{"compound": "In2PSb", "space_group": "P3m1, no. 156", "system": "substitutional Si on the Sb site (Si_Sb), (0001)-oriented, in-plane biaxial strain of +0.5%, 1 of 9 sites doped", "method": "DFT (LDA)", "density of states within about 0.4 eV of the Fermi energy [states/eV per atom]": 0.113}
{"compound": "YNi2B2C", "space_group": "I4/mmm", "system": "Mn substituting for Ni, 25% Mn", "method": "DFT-PBE", "density of states within about 0.4 eV of the Fermi energy [states/eV per atom]": 0.435, "degree of spin polarisation around EF [%]": -36.66, "cell spin magnetic moment [μ_B]": 1.411, "highest spin moment of any atom [μ_B]": 1.612}
{"compound": "CSi7", "space_group": "P-4m2, no. 115", "method": "PW91", "density of states within about 0.4 eV of the Fermi energy [states/eV per atom]": 0.067}
{"compound": "TaHfTe4", "system": "substitutional Sc on the Hf site (Sc_Hf) in a sheet, dopant: Sc, 16.7%", "method": "DFT-PBEsol", "density of states within about 0.4 eV of the Fermi energy [states/eV per atom]": 0.444}
{"compound": "NiCuAl2", "space_group": "P2/m", "system": "Zn substituting for Al (next to 6 Al, 2 Cu and 4 Ni), 1 in 16", "method": "DFT-PBEsol", "density of states within about 0.4 eV of the Fermi energy [states/eV per atom]": 0.365}
{"compound": "Ta4HfC5", "space_group": "C2/m, no. 12", "system": "neutral C monovacancy (V_C) (next to 6 Ta), supercell of 30 atoms", "method": "DFT-PBEsol", "density of states within about 0.4 eV of the Fermi energy [states/eV per atom]": 0.296}
{"compound": "TiZrN2", "space_group": "P4/mmm, no. 123", "method": "PBEsol+U", "density of states within about 0.4 eV of the Fermi energy [states/eV per atom]": 0.402}
{"compound": "Ag3Cu3Sn2", "space_group": "Pm", "system": "In substituting for Sn (site 2 of 2), 25% In", "method": "DFT-PBE", "remark": "doubtful", "density of states within about 0.4 eV of the Fermi energy [states/eV per atom]": 0.235}
{"compound": "cubic TiH2", "system": "substitutional F on the H site (F_H), site fraction 1/16", "method": "DFT-PBEsol", "density of states within about 0.4 eV of the Fermi energy [states/eV per atom]": 0.529}
{"compound": "SnGe4", "space_group": "Cm, no. 8", "method": "DFT (LDA)", "density of states within about 0.4 eV of the Fermi energy [states/eV per atom]": 0.050}
{"compound": "CoCdSb2S2", "space_group": "Pm", "method": "DFT (LDA)", "density of states within about 0.4 eV of the Fermi energy [states/eV per atom]": 0.356}
{"compound": "MoW3GeSi7", "space_group": "Amm2, no. 38", "method": "DFT-PBE", "density of states within about 0.4 eV of the Fermi energy [states/eV per atom]": 0.153}
{"compound": "Si2CGe", "space_group": "R3m, no. 160", "system": "neutral C antisite on the Ge site (C_Ge), supercell of 28 atoms", "method": "DFT-PBEsol", "density of states within about 0.4 eV of the Fermi energy [states/eV per atom]": 0.206}
{"compound": "WNbS2Te2", "space_group": "P3m1, no. 156", "method": "DFT-PBEsol", "remark": "doubtful", "density of states within about 0.4 eV of the Fermi energy [states/eV per atom]": 0.460}
{"compound": "face-centered cubic Ir", "system": "neutral Ir vacancy (V_Ir), supercell of 27 atoms", "method": "TPSS", "density of states within about 0.4 eV of the Fermi energy [states/eV per atom]": 1.019}
{"compound": "IrRh2Al3", "space_group": "C2/m", "method": "DFT-PBE", "remark": "doubtful", "density of states within about 0.4 eV of the Fermi energy [states/eV per atom]": 0.283}
{"compound": "In2NiCo", "space_group": "P4/mmm, no. 123", "system": "substitutional Al on the Ni site (Al_Ni), dopant: Al, 12.5%", "method": "DFT (LDA)", "density of states within about 0.4 eV of the Fermi energy [states/eV per atom]": 0.624, "degree of spin polarisation around EF [%]": -10.98, "highest spin moment of any atom [μ_B]": 0.495}
{"compound": "WSn3S8", "space_group": "R-3m", "method": "DFT-PBE", "density of states within about 0.4 eV of the Fermi energy [states/eV per atom]": 0.395, "Hill-averaged shear modulus GH [GPa]": 21.10, "Hill-averaged Young's modulus [GPa]": 52.55, "C11 [GPa]": 54.89, "C12 [GPa]": 20.06, "C13 [GPa]": 17.92}
{"compound": "Zr2Hf2C3N", "space_group": "R-3m, no. 166", "system": "substitutional B on the C site (B_C) (next to 3 Hf and 3 Zr), site fraction 1/12", "method": "DFT-PBEsol", "density of states within about 0.4 eV of the Fermi energy [states/eV per atom]": 0.161}
{"compound": "Ge3C", "space_group": "P3m1, no. 156", "system": "neutral C monovacancy (V_C), supercell of 36 atoms", "method": "SCAN", "density of states within about 0.4 eV of the Fermi energy [states/eV per atom]": 0.180}
{"compound": "SnGe", "space_group": "R-3m, no. 166", "method": "DFT-PBE", "remark": "doubtful", "density of states within about 0.4 eV of the Fermi energy [states/eV per atom]": 0.060}
{"compound": "SnSb2Se2Te2", "space_group": "R-3m", "system": "Ge substituting for Sn, 1 in 4", "method": "DFT (LDA)", "density of states within about 0.4 eV of the Fermi energy [states/eV per atom]": 0.389}
{"compound": "Ta2NbN3", "space_group": "Pmc21", "system": "neutral Nb vacancy, 24-atom cell", "method": "BLYP", "density of states within about 0.4 eV of the Fermi energy [states/eV per atom]": 0.250}
{"compound": "full-Heusler GaZrCo2", "system": "substitutional Al on the Ga site (Al_Ga), site fraction 1/8", "method": "DFT-r2SCAN", "density of states within about 0.4 eV of the Fermi energy [states/eV per atom]": 0.472, "degree of spin polarisation around EF [%]": 45.51, "cell spin magnetic moment [μ_B]": 8.095, "highest spin moment of any atom [μ_B]": 0.776}